Relaxed structures from a DFT study of Ti on Al's site near the interface of amorphous Al2O3 on amorphous InGaZnO4

They can include metastable forms and reference structures, such as a clean host or a free molecule. Learned potentials proposed many of the starting structures, and made any amorphous part.

A periodic cell (Al51Ga20In20O158TiZn20, charge +1), relaxed in r2SCAN:
270
Lattice="11 0 0 0 11 0 0 0 25.6374" pbc="T T T"
O 7.584 9.478 0.16
O 0.28 9.92 0.225
Ga 8.344 3.731 0.319
In 2.562 3.937 0.479
Zn 6.968 0.268 0.706
Zn 3.562 0.533 0.686
O 5.808 7.215 0.825
Ga 5.69 5.212 1.147
O 8.955 5.318 1.112
In 3.512 7.508 1.127
O 1.366 7.73 1.146
In 9.431 9.072 1.054
O 5.829 3.217 1.209
O 3.849 5.414 1.222
In 10.945 6.128 1.176
O 3.081 2.207 1.636
O 9.112 2.643 1.615
O 3.348 9.787 1.58
O 0.414 0.946 1.737
Zn 0.015 2.874 1.659
Zn 1.465 9.691 1.848
O 0.951 4.467 2.167
O 5.812 0.264 2.33
O 8.778 10.589 2.419
O 9.641 7.528 2.531
Ga 5.792 2.088 2.604
O 6.379 5.507 2.903
Zn 8.45 5.802 2.992
Ga 10.351 0.289 3.082
O 4.279 7.662 3.098
Ga 2.827 2.014 3.436
Zn 8.856 2.858 3.521
O 0.383 9.716 3.489
In 4.266 9.852 3.492
O 1.058 6.7 3.697
O 7.177 2.044 3.813
O 4.584 2.648 3.91
Ga 1.327 4.855 3.977
Ga 10.739 7.963 3.971
O 2.874 0.327 4.099
Zn 4.993 4.66 4.058
In 7.381 10.896 4.144
O 1.593 2.983 4.344
O 9.36 4.53 4.267
Zn 2.872 7.092 4.321
In 6.028 7.296 4.311
O 6.034 9.355 4.423
O 10.088 1.439 4.484
O 3.195 5.156 4.57
O 7.927 6.856 5.002
Zn 1.593 10.175 5.038
O 2.961 8.826 5.131
Ga 5.673 2.38 5.548
O 8.769 10.046 5.484
O 6.179 4.173 5.564
Zn 0.101 2.942 5.667
O 10.65 8.104 5.767
O 6.538 0.84 5.931
O 0.839 4.9 5.896
In 8.293 4.95 5.99
O 5.027 6.794 6.121
In 2.764 4.04 6.411
In 9.759 0.535 6.508
O 4.094 2.308 6.599
In 8.668 8.22 6.609
O 0.821 10.737 6.727
Zn 0.283 6.524 6.752
O 9.673 2.633 7.004
In 3.871 8.282 6.955
Zn 2.696 0.912 7.136
O 1.455 2.518 7.182
O 4.118 10.382 7.325
Zn 5.642 5.381 7.393
O 9.403 6.281 7.394
O 1.738 7.671 7.608
In 6.333 10.803 7.685
O 7.416 4.435 7.818
O 7.011 8.785 7.784
Ga 0.799 9.281 7.9
O 3.985 4.498 8.035
O 8.412 0.402 8.155
In 8.065 2.55 8.523
O 6.052 1.871 8.629
Ga 4.384 2.703 8.566
O 10.094 9.022 8.598
In 0.23 3.045 8.817
Zn 8.531 5.512 9.044
O 3.305 1.158 9.127
O 4.181 8.31 9.062
Ga 3.853 10.202 9.241
O 5.912 6.104 9.272
O 1.93 9.749 9.351
O 10.928 1.091 9.495
O 9.43 3.803 9.649
Zn 2.238 7.583 9.583
In 6.299 8.136 9.661
O 5.684 10.383 9.813
O 1.692 3.889 10.006
In 9.331 10.939 10.021
Zn 1.618 0.505 10.114
Ga 9.978 7.897 10.127
O 8.305 7.069 10.226
Ga 4.684 5.275 10.345
O 4.534 3.407 10.385
O 0.473 6.907 10.366
Zn 6.085 1.269 10.548
O 8.037 1.524 10.582
O 3.19 6.395 10.767
Ga 2.876 2.995 11.194
O 9.753 9.363 11.293
In 1.204 5.319 11.597
O 2.166 1.39 11.688
In 9.175 2.854 11.73
O 3.395 9.363 11.796
O 5.432 5.922 12.016
Zn 7.525 6.285 11.971
Ga 4.226 7.504 11.962
O 5.903 8.476 11.954
O 5.206 1.219 12.232
O 10.954 3.669 12.254
O 8.117 4.544 12.396
Zn 5.012 10.321 12.377
O 2.836 4.222 12.537
O 10.103 1.051 12.726
Ga 0.922 1.267 13.019
Ga 9.804 8.943 13.099
O 8.313 7.749 13.218
Ga 2.296 9.124 13.294
Zn 4.353 4.887 13.426
O 0.554 8.279 13.396
O 3.261 7.37 13.496
O 0.603 5.61 13.64
Ga 5.931 2.036 13.671
O 7.788 2.185 13.745
Ga 6.701 8.439 13.759
O 1.529 10.752 13.879
O 5.874 3.839 14.02
Al 0.064 3.994 14.043
Al 7.751 4.063 14.053
O 6.261 10.193 14.052
O 0.971 2.499 14.335
Al 0.666 6.993 14.633
O 9.501 9.94 14.595
In 9.316 1.072 14.766
O 9.442 3.804 14.836
O 7.478 5.583 15.04
O 3.133 9.254 15.09
O 5.75 7.617 15.219
O 4.134 5.711 15.33
Al 3.656 7.526 15.31
O 5.326 1.454 15.362
O 10.228 7.248 15.603
Al 1.952 10.454 15.609
O 1.988 6.793 15.741
Al 6.195 10.937 15.653
O 3.08 3.411 15.813
Al 5.834 5.704 15.817
Al 8.668 6.499 16.031
Al 1.421 2.526 16.071
O 0.677 4.27 16.087
Al 2.463 5.061 16.068
Al 9.849 8.984 16.066
O 7.835 0.323 16.209
O 2.259 1 16.299
Al 4.61 2.775 16.387
O 8.203 8.248 16.361
O 0.495 9.673 16.358
O 10.542 1.874 16.48
Al 9.838 3.584 16.654
O 5.752 4.115 16.768
O 5.553 9.765 16.796
Al 6.526 8.225 16.924
O 8.086 2.828 17.233
O 8.948 5.161 17.193
O 3.977 7.68 17.287
O 6.652 6.398 17.372
Al 7.289 4.344 17.607
O 2.755 10.184 17.723
Al 7.913 1.169 17.755
O 2.541 5.218 17.844
Al 4.209 9.323 17.841
O 4.31 1.954 17.91
Al 2.655 1.066 18.127
O 1.557 2.583 18.055
Al 1.012 9.594 18.065
Al 2.752 6.883 18.321
O 10.338 3.524 18.49
O 10.197 9.1 18.53
O 6.498 0.565 18.643
Al 10.894 1.793 18.614
Al 1.178 4.308 18.625
O 1.395 7.962 18.569
O 6.748 8.514 18.716
O 0.871 0.205 18.832
O 9.326 0.823 18.751
O 0.149 5.755 18.91
Al 7.222 6.802 19.136
Al 9.477 5.056 19.187
O 7.473 4.754 19.326
O 8.96 6.843 19.318
Al 10.71 7.451 19.259
Al 5.125 1.547 19.452
O 4.572 9.371 19.642
Al 9.494 10.305 19.634
Al 6.396 10.005 19.763
O 3.356 0.925 19.88
O 3.496 6.74 19.93
O 1.926 4.239 20.339
O 0.454 1.92 20.438
O 5.987 6.418 20.374
O 5.967 2.845 20.462
O 8.003 10.174 20.493
Al 0.972 0.203 20.71
Al 4.865 7.791 20.728
Al 6.194 4.655 20.774
O 5.594 0.384 20.876
O 9.777 4.714 20.92
O 2.093 9.774 20.869
Al 3.77 10.521 20.927
O 0.106 7.496 20.995
Al 2.976 5.489 21.055
O 10.447 10.363 21.078
Al 1.313 3 21.458
O 6.194 8.802 21.514
O 4.418 4.66 21.742
Al 6.622 1.688 21.783
Al 0.076 5.778 21.763
Al 1.659 8.173 21.759
O 3.616 8.183 22.011
O 1.826 6.278 22.134
Al 7.608 9.642 22.122
O 8.276 2.36 22.234
O 7.211 4.848 22.307
Al 8.918 4.185 22.379
O 0.994 0.472 22.534
O 2.7 2.458 22.494
O 0.429 3.954 22.619
O 3.869 10.956 22.739
Al 4.153 3.351 22.913
Al 10.612 10.25 22.868
O 7.045 0.14 23.012
O 9.059 9.074 22.991
O 5.596 2.326 23.128
O 9.848 5.927 23.073
Al 2.462 0.857 23.303
O 0.755 8.843 23.277
Al 4.122 8.036 23.647
Al 6.644 5.714 23.728
Al 9.39 7.466 23.724
Al 5.367 10.996 23.71
Al 8.683 1.7 23.854
O 5.267 6.746 23.874
O 9.994 0.532 24.181
O 9.316 3.543 24.203
O 7.733 7.05 24.231
Al 0.105 3.941 24.318
O 5.28 9.287 24.287
O 4.084 3.509 24.672
O 2.825 8.05 24.789
O 2.158 0.537 24.966
Al 1.043 8.403 25.027
Al 5.722 2.672 25.052
O 6.675 4.577 25.112
Ti 6.503 8.135 25.132
O 7.512 1.964 25.191
O 0.996 5.158 25.206
O 10.29 7.662 25.236
O 5.204 0.865 25.258
O 0.596 2.584 25.341
Al 0.445 0.751 25.497

A periodic cell (Al51Ga20In20O158TiZn20, charge +1), relaxed in r2SCAN:
270
Lattice="11 0 0 0 11 0 0 0 25.6374" pbc="T T T"
Ga 8.392 3.824 0.153
O 0.253 9.916 0.232
O 7.761 10.184 0.292
Ti 5.945 9.889 0.363
In 2.616 3.946 0.466
Zn 3.429 0.516 0.664
O 5.649 8.298 0.936
In 3.618 7.546 1.034
In 9.355 8.998 0.957
In 0.021 6.122 1.113
O 1.434 7.675 1.078
O 5.784 3.051 1.182
Ga 5.705 4.963 1.157
O 9.126 5.211 1.177
O 3.948 5.444 1.178
Zn 8.164 0.887 1.252
O 9.077 2.59 1.502
Zn 0.004 2.882 1.62
O 3.244 9.785 1.6
O 0.382 0.962 1.749
O 3.111 2.194 1.655
Zn 1.397 9.556 1.82
O 5.505 -0.001 2.026
O 1.012 4.417 2.133
Ga 5.657 1.778 2.454
O 9.667 7.507 2.506
O 8.978 10.452 2.586
O 6.412 5.495 2.818
Zn 8.508 5.765 2.964
O 4.308 7.594 3.11
Ga 10.531 0.243 3.207
O 7.325 1.538 3.221
Ga 2.848 1.933 3.448
Zn 8.783 2.745 3.512
In 4.28 9.766 3.46
O 0.492 9.644 3.55
O 1.104 6.64 3.663
O 4.684 2.479 3.874
Ga 1.374 4.789 3.93
Ga 10.773 7.894 3.944
Zn 5.068 4.567 4.014
O 2.937 0.273 4.167
O 9.304 4.389 4.237
O 1.629 2.916 4.347
Zn 2.911 7.015 4.301
In 6.075 7.269 4.274
In 7.607 10.749 4.326
O 6.112 9.345 4.386
O 10.064 1.401 4.544
O 3.257 5.058 4.525
O 7.968 6.81 4.979
Zn 1.683 10.068 5.072
O 3.048 8.733 5.161
O 6.307 3.985 5.409
Ga 5.603 2.289 5.587
Zn 0.052 2.859 5.623
O 10.691 8.012 5.738
O 0.825 4.832 5.825
O 8.881 10.056 5.791
O 6.678 0.884 5.914
In 8.28 4.897 5.966
O 5.108 6.714 6.109
In 2.733 3.972 6.357
O 4.046 2.232 6.572
Zn 0.325 6.449 6.724
In 8.752 8.145 6.699
O 0.943 10.654 6.764
In 9.9 0.474 6.913
In 3.987 8.227 6.962
Zn 2.683 0.837 7.113
O 9.66 2.603 7.077
O 1.423 2.479 7.165
O 4.222 10.336 7.33
O 9.436 6.17 7.37
Zn 5.635 5.397 7.47
O 1.819 7.555 7.596
In 6.411 10.781 7.699
O 7.37 4.438 7.802
O 7 8.726 7.776
Ga 0.876 9.151 7.884
O 3.977 4.447 7.959
O 8.386 0.379 8.407
Ga 4.34 2.68 8.547
O 10.154 8.856 8.472
O 6.007 1.857 8.587
In 8.015 2.561 8.55
In 0.206 3.064 8.787
Zn 8.512 5.522 9.033
O 3.292 1.124 9.083
O 4.214 8.262 9.074
Ga 3.879 10.159 9.235
O 10.89 1.005 9.258
O 5.92 6.074 9.34
O 1.964 9.698 9.34
Zn 2.269 7.508 9.575
O 9.421 3.834 9.657
In 6.324 8.135 9.684
O 5.681 10.376 9.85
Zn 1.586 0.496 9.992
O 1.64 3.912 10.01
Ga 9.99 7.93 10.103
O 8.315 7.083 10.219
In 9.348 0.198 10.419
O 4.491 3.39 10.374
Ga 4.709 5.251 10.43
O 0.479 6.924 10.389
Zn 5.997 1.3 10.533
O 7.906 1.733 10.647
O 3.198 6.36 10.802
Ga 2.824 3.011 11.185
O 9.742 9.362 11.289
O 2.092 1.394 11.587
In 1.175 5.337 11.633
In 9.128 3.026 11.733
O 3.418 9.347 11.788
Zn 7.518 6.383 12.003
Ga 4.231 7.495 11.989
O 5.926 8.445 11.988
O 5.42 5.904 12.081
O 5.187 1.214 12.252
O 10.963 3.647 12.309
O 10.074 0.997 12.38
Zn 5.029 10.31 12.371
O 8.122 4.663 12.468
O 2.796 4.191 12.572
Ga 0.851 1.257 12.914
Ga 9.809 8.977 13.117
O 8.32 7.806 13.258
Ga 2.289 9.126 13.268
O 0.542 8.299 13.404
Zn 4.329 4.851 13.471
O 3.234 7.373 13.498
O 0.506 5.64 13.637
Ga 5.97 2.014 13.67
O 7.841 2.203 13.728
Ga 6.702 8.467 13.819
O 1.512 10.773 13.804
O 5.884 3.814 14.013
Al 0.027 4.009 14.113
Al 7.722 4.114 14.096
O 6.272 10.228 14.067
O 0.699 2.342 14.362
Al 0.626 7.015 14.646
O 9.53 10.026 14.604
In 9.331 1.136 14.825
O 9.386 3.827 14.893
O 7.44 5.641 15.055
O 3.114 9.285 15.059
O 5.717 7.654 15.244
O 4.123 5.729 15.331
Al 3.629 7.554 15.315
O 5.339 1.48 15.367
Al 1.93 10.493 15.547
O 10.206 7.3 15.636
O 1.969 6.803 15.719
Al 6.194 10.963 15.678
O 3.058 3.414 15.751
Al 5.812 5.767 15.858
O 0.682 4.275 15.97
Al 1.379 2.531 16.064
Al 2.452 5.074 16.051
Al 8.64 6.546 16.054
Al 9.839 9.043 16.12
O 7.829 0.368 16.237
O 2.239 1.021 16.271
O 8.169 8.307 16.335
O 0.505 9.72 16.329
Al 4.599 2.807 16.374
O 10.493 1.911 16.558
Al 9.754 3.606 16.713
O 5.729 4.161 16.776
O 5.54 9.795 16.808
Al 6.517 8.269 16.961
O 8.91 5.198 17.207
O 8.037 2.867 17.294
O 3.954 7.709 17.288
O 6.639 6.444 17.398
Al 7.246 4.396 17.664
O 2.763 10.224 17.721
Al 7.88 1.198 17.8
O 2.515 5.242 17.823
O 4.296 1.991 17.898
Al 4.204 9.351 17.862
O 1.544 2.628 18.02
Al 1.025 9.637 18.039
Al 2.643 1.094 18.113
Al 2.738 6.904 18.334
O 10.174 9.139 18.449
O 10.323 3.569 18.503
O 1.381 7.993 18.519
Al 10.87 1.826 18.608
O 6.471 0.582 18.677
Al 1.176 4.337 18.659
O 6.75 8.554 18.737
O 0.868 0.253 18.793
O 9.301 0.848 18.777
O 0.14 5.784 18.901
Al 9.466 5.103 19.236
Al 7.22 6.844 19.181
Al 10.72 7.487 19.245
O 8.964 6.9 19.32
O 7.466 4.83 19.37
Al 5.102 1.577 19.459
Al 9.464 10.304 19.621
O 4.567 9.401 19.652
Al 6.391 10.016 19.839
O 3.366 0.941 19.862
O 3.471 6.78 19.951
O 1.938 4.27 20.332
O 0.464 1.965 20.407
O 5.971 2.907 20.43
O 5.967 6.474 20.402
O 8.01 10.163 20.532
Al 0.951 0.237 20.678
Al 4.844 7.83 20.772
O 2.053 9.79 20.807
O 5.622 0.431 20.928
Al 6.171 4.731 20.871
Al 3.706 10.506 20.909
O 9.755 4.764 20.957
O 0.148 7.538 20.964
O 10.452 10.373 21.031
Al 2.974 5.517 21.085
Al 1.306 3.04 21.456
O 6.187 8.861 21.508
Al 6.665 1.78 21.69
O 4.405 4.63 21.708
Al 0.075 5.845 21.787
Al 1.699 8.205 21.771
O 3.644 8.294 22.044
O 1.839 6.33 22.148
O 8.257 2.45 22.232
Al 7.626 9.604 22.189
O 7.14 4.937 22.43
O 0.955 0.521 22.49
O 2.682 2.504 22.513
Al 8.868 4.329 22.458
O 0.482 4.035 22.607
O 3.787 0.005 22.659
Al 10.621 10.243 22.827
Al 4.164 3.358 22.915
O 7.189 0.223 22.998
O 9.841 6.026 23.049
O 9.126 9.115 22.984
O 5.544 2.188 23.081
Al 2.414 0.889 23.274
O 0.814 8.908 23.255
Al 5.356 0.157 23.478
Al 8.493 1.455 23.718
Al 4.287 8.123 23.693
Al 9.267 7.489 23.771
Al 6.602 5.977 23.877
O 5 6.569 23.854
O 9.968 0.536 24.158
O 9.363 3.738 24.184
O 5.39 9.489 24.182
Al 0.14 3.949 24.293
O 7.665 7.25 24.267
O 4.147 3.449 24.683
O 2.902 8.235 24.777
O 2.095 0.546 24.929
Al 1.095 8.443 24.978
O 7.516 2.087 25.089
Al 5.707 2.508 25.053
O 5.127 0.77 25.18
O 1.092 5.134 25.179
O 10.321 7.663 25.216
O 0.562 2.578 25.336
O 6.738 4.739 25.252
Al 0.393 0.743 25.47

A periodic cell (Al51Ga20In20O158TiZn20, net moment 1 μB), relaxed in r2SCAN:
270
Lattice="11 0 0 0 11 0 0 0 25.6374" pbc="T T T"
O 7.582 9.478 0.137
O 0.286 9.921 0.196
Ga 8.342 3.736 0.314
In 2.557 3.94 0.477
Zn 7.028 0.283 0.748
Zn 3.573 0.539 0.698
O 5.808 7.215 0.82
In 9.432 9.072 1.04
Ga 5.684 5.209 1.143
O 8.949 5.324 1.099
In 3.503 7.514 1.132
O 1.358 7.736 1.144
O 5.813 3.217 1.196
O 3.845 5.42 1.204
In 10.942 6.129 1.189
O 3.074 2.213 1.64
O 9.112 2.648 1.604
O 3.337 9.791 1.578
O 0.404 0.942 1.717
Zn 0.015 2.875 1.657
Zn 1.452 9.703 1.842
O 0.956 4.467 2.159
O 5.799 0.274 2.325
O 8.741 10.622 2.357
O 9.624 7.537 2.522
Ga 5.767 2.099 2.6
O 6.37 5.502 2.892
Zn 8.435 5.814 2.986
Ga 10.319 0.298 3.054
O 4.259 7.664 3.099
Ga 2.807 2.025 3.441
Zn 8.846 2.873 3.514
O 0.351 9.727 3.472
In 4.239 9.857 3.5
O 1.034 6.704 3.683
O 7.162 2.063 3.798
O 4.564 2.66 3.91
Ga 1.308 4.861 3.98
Ga 10.717 7.971 3.969
O 2.849 0.336 4.098
Zn 4.978 4.675 4.057
In 7.348 10.91 4.126
O 9.37 4.545 4.249
O 1.563 2.99 4.338
Zn 2.847 7.099 4.322
In 6.013 7.3 4.309
O 6.01 9.362 4.425
O 10.069 1.451 4.452
O 3.177 5.165 4.572
O 7.92 6.856 4.984
Zn 1.559 10.186 5.034
O 2.931 8.836 5.128
O 8.754 10.047 5.434
Ga 5.655 2.4 5.546
O 6.168 4.189 5.559
Zn 0.094 2.965 5.674
O 10.642 8.125 5.768
O 6.507 0.849 5.912
O 0.832 4.923 5.902
In 8.297 4.949 5.981
O 5.015 6.81 6.125
In 2.755 4.082 6.438
In 9.739 0.548 6.455
O 4.08 2.338 6.608
In 8.641 8.227 6.576
O 0.806 10.761 6.733
Zn 0.27 6.546 6.762
O 9.655 2.652 6.979
In 3.853 8.299 6.952
Zn 2.676 0.937 7.135
O 1.446 2.546 7.192
O 4.098 10.406 7.327
Zn 5.645 5.402 7.386
O 9.389 6.303 7.393
O 1.723 7.693 7.623
In 6.314 10.817 7.672
O 7.404 4.446 7.811
O 7.006 8.808 7.782
Ga 0.79 9.307 7.908
O 8.402 0.417 8.111
O 3.993 4.523 8.063
In 8.059 2.555 8.498
O 6.046 1.873 8.624
Ga 4.383 2.716 8.567
O 10.093 9.052 8.637
In 0.225 3.065 8.829
Zn 8.513 5.528 9.033
O 3.288 1.187 9.143
O 4.171 8.332 9.065
Ga 3.839 10.229 9.239
O 5.925 6.125 9.275
O 1.921 9.778 9.367
O 10.902 1.141 9.583
O 9.406 3.808 9.637
Zn 2.245 7.617 9.591
In 6.298 8.159 9.659
O 5.661 10.399 9.83
O 1.719 3.897 10
In 9.321 10.896 9.953
Zn 1.6 0.526 10.146
O 8.314 7.07 10.244
Ga 9.984 7.901 10.152
Ga 4.691 5.282 10.328
O 4.559 3.411 10.393
O 0.494 6.931 10.394
Zn 6.085 1.28 10.547
O 8.039 1.488 10.575
O 3.201 6.408 10.769
Ga 2.895 2.992 11.184
O 9.771 9.374 11.318
In 1.26 5.344 11.585
O 2.177 1.402 11.725
In 9.172 2.834 11.684
O 3.39 9.364 11.824
O 5.441 5.925 12.014
Zn 7.528 6.264 11.962
Ga 4.232 7.509 11.973
O 5.901 8.485 11.973
O 5.224 1.225 12.248
O 10.943 3.71 12.162
O 8.136 4.524 12.408
Zn 5.027 10.326 12.362
O 2.856 4.223 12.528
O 10.133 1.127 12.804
Ga 0.957 1.298 13.079
Ga 9.808 8.92 13.107
O 8.316 7.727 13.231
Ga 2.296 9.127 13.315
Zn 4.367 4.891 13.421
O 0.566 8.265 13.424
O 3.268 7.359 13.51
Ga 5.942 2.039 13.69
O 0.651 5.578 13.68
O 7.796 2.193 13.809
Ga 6.707 8.436 13.763
Al 0.006 3.986 13.906
O 1.525 10.762 13.916
O 5.88 3.842 14.027
Al 7.765 4.06 14.067
O 6.277 10.193 14.063
O 1 2.607 14.35
O 9.503 9.917 14.603
Al 0.683 6.974 14.655
In 9.316 1.046 14.792
O 9.486 3.869 14.847
O 7.479 5.574 15.053
O 3.131 9.247 15.103
O 5.755 7.614 15.228
O 4.146 5.706 15.342
Al 3.669 7.521 15.319
O 5.331 1.448 15.379
O 10.239 7.229 15.616
Al 1.958 10.447 15.643
Al 6.204 10.931 15.662
O 3.083 3.408 15.841
Al 5.84 5.693 15.831
O 2.002 6.785 15.768
Al 8.679 6.479 16.037
Al 1.41 2.537 16.104
Al 2.502 5.064 16.108
Al 9.851 8.966 16.073
O 7.844 0.293 16.231
O 2.252 1.007 16.305
O 10.542 1.875 16.444
Al 4.611 2.763 16.404
O 0.717 4.27 16.384
O 8.21 8.225 16.373
O 0.492 9.665 16.376
Al 9.854 3.58 16.673
O 5.753 4.103 16.78
O 5.558 9.763 16.803
Al 6.528 8.216 16.93
O 8.084 2.808 17.221
O 8.937 5.146 17.208
O 3.991 7.687 17.294
O 6.642 6.391 17.384
Al 7.291 4.32 17.617
O 2.75 10.18 17.715
Al 7.921 1.157 17.767
Al 4.214 9.33 17.847
O 4.309 1.937 17.922
O 2.62 5.226 17.879
Al 2.652 1.056 18.143
O 1.55 2.54 18.105
Al 1.006 9.582 18.083
Al 2.773 6.893 18.335
O 10.3 3.487 18.522
Al 1.148 4.324 18.48
O 10.196 9.081 18.541
O 1.403 7.953 18.577
O 6.503 0.557 18.651
Al 10.902 1.789 18.688
O 6.757 8.51 18.721
O 9.335 0.81 18.761
O 0.865 0.182 18.863
O 0.124 5.751 18.85
Al 7.22 6.794 19.141
Al 9.474 5.04 19.197
O 7.468 4.735 19.334
O 8.953 6.829 19.341
Al 10.707 7.43 19.257
Al 5.126 1.53 19.462
O 4.577 9.366 19.644
Al 9.502 10.291 19.645
Al 6.402 9.995 19.772
O 3.359 0.903 19.889
O 3.501 6.759 19.947
O 1.884 4.263 20.3
O 5.985 6.409 20.376
O 0.445 1.893 20.484
O 5.965 2.83 20.462
O 8.008 10.173 20.501
Al 0.978 0.178 20.738
Al 4.871 7.785 20.739
Al 6.184 4.642 20.772
O 5.598 0.371 20.88
O 9.787 4.7 20.925
O 2.097 9.752 20.87
Al 3.775 10.5 20.942
Al 2.965 5.475 21.027
O 0.124 7.461 20.986
O 10.45 10.34 21.093
Al 1.321 3.022 21.431
O 6.206 8.793 21.508
O 4.409 4.644 21.715
Al 6.618 1.677 21.79
Al 0.098 5.753 21.773
Al 1.668 8.153 21.761
O 3.63 8.203 22.017
O 1.851 6.272 22.141
Al 7.611 9.639 22.129
O 8.273 2.351 22.228
O 7.207 4.842 22.3
Al 8.91 4.182 22.375
O 2.701 2.451 22.467
O 1.009 0.429 22.556
O 0.462 3.966 22.619
O 3.877 10.958 22.747
Al 4.149 3.348 22.903
Al 10.614 10.23 22.883
O 7.037 0.132 23.013
O 9.058 9.064 22.995
O 5.6 2.337 23.123
O 9.855 5.917 23.07
Al 2.471 0.863 23.307
O 0.748 8.81 23.27
Al 6.643 5.706 23.724
Al 9.393 7.454 23.723
Al 4.12 8.02 23.653
Al 5.369 10.979 23.73
Al 8.689 1.706 23.852
O 5.261 6.728 23.861
O 9.992 0.531 24.173
O 9.319 3.543 24.184
O 7.732 7.042 24.218
Al 0.106 3.953 24.313
O 5.275 9.271 24.288
O 4.073 3.504 24.66
O 2.821 8.04 24.787
O 2.171 0.559 24.972
Al 5.718 2.666 25.046
Al 1.04 8.389 25.026
O 6.675 4.57 25.103
Ti 6.508 8.131 25.131
O 7.516 1.966 25.186
O 0.991 5.168 25.205
O 10.287 7.655 25.233
O 5.208 0.866 25.259
O 0.589 2.589 25.328
Al 0.451 0.755 25.485
